VW3 (I4/mmm) by BEEF-vdW -> D(E) averaged from about 0.4 eV below to about 0.4 eV above E_F 0.475 states/eV per atom
Ca2YSe3 (C2/m) by DFT-r2SCAN -> D(E) averaged from about 0.4 eV below to about 0.4 eV above E_F 0.248 states/eV per atom, largest normal-mode wavenumber at the simulation cell's Brillouin-zone center 243.4 1/cm
Cu₂Rh₄WMo (Cmmm, orthorhombic) by r2SCAN+SOC -> D(E) averaged from about 0.4 eV below to about 0.4 eV above E_F 0.508 states/eV per atom, mixing enthalpy with respect to I4/mmm WRh₂Cu and I4/mmm MoRh₂Cu 0.072 meV atom⁻¹
BiSc₄Sb₃Te₄ (I4mm, tetragonal), lattice fixed to that of Sc₄BiSb₃Se₄ by OFR2 -> D(E) averaged from about 0.4 eV below to about 0.4 eV above E_F 0.394 states/eV per atom
GaAlY₆N₂ (Fm-3m, cubic) by DFT-PBEsol -> D(E) averaged from about 0.4 eV below to about 0.4 eV above E_F 0.374 states/eV per atom, VRH shear modulus G 71.04 GPa, E_Hill 170.8 GPa, largest normal-mode wavenumber at the simulation cell's Brillouin-zone center 444.6 1/cm, mixing enthalpy with respect to Pm-3m Y₃GaN and Pm-3m Y₃AlN 0.394 meV atom⁻¹, Hill-averaged Poisson ratio 0.202
Au₅AgCd₂ (I4/mmm, tetragonal) by DFT-r2SCAN -> D(E) averaged from about 0.4 eV below to about 0.4 eV above E_F 0.277 states/eV per atom, largest normal-mode wavenumber at the simulation cell's Brillouin-zone center 150.0 1/cm
Sn₄Re (Fmmm, orthorhombic), lattice fixed to that of MnSn₄ by DFT-HSE06 -> D(E) averaged from about 0.4 eV below to about 0.4 eV above E_F 0.262 states/eV per atom, largest normal-mode wavenumber at the simulation cell's Brillouin-zone center 182.5 1/cm
Sn4PbGeSi2 (Cm) by DFT-r2SCAN -> D(E) averaged from about 0.4 eV below to about 0.4 eV above E_F 0.119 states/eV per atom, largest normal-mode wavenumber at the simulation cell's Brillouin-zone center 367.4 1/cm, mixing enthalpy with respect to C2/m Sn₂GeSi and C2/m Sn₂PbSi 7.070 meV atom⁻¹
InLu₂YMg₂ (P3m1, trigonal) by DFT-PBEsol -> D(E) averaged from about 0.4 eV below to about 0.4 eV above E_F 0.790 states/eV per atom, VRH shear modulus G 30.26 GPa, E_Hill 76.45 GPa, largest normal-mode wavenumber at the simulation cell's Brillouin-zone center 241.1 1/cm, mixing enthalpy with respect to P-3m1 Mg₂Y₃In and P-3m1 Mg₂Lu₃In -1.756 meV atom⁻¹, Hill-averaged Poisson ratio 0.263
Ti₅S₂Se₆Te₂ (P3m1, trigonal) by DFT-HSE06 -> D(E) averaged from about 0.4 eV below to about 0.4 eV above E_F 0.241 states/eV per atom
CdAg₂Se₄ (I4₁/a, tetragonal), at 4 GPa by DFT-r2SCAN (remark: doubtful: the cell's symmetry or starting geometry may have kept it from a lower structure) -> D(E) averaged from about 0.4 eV below to about 0.4 eV above E_F 0.314 states/eV per atom
C54-titanium disilicide by DFT-HSE06 -> D(E) averaged from about 0.4 eV below to about 0.4 eV above E_F 0.280 states/eV per atom